## Sr₂O(CN₂) in Pnma
diffusion Monte Carlo on cohesion (with LDA's fixed nodes, against r2SCAN) results
diffusion Monte Carlo correction to the cohesive energy: -0.10 eV atom⁻¹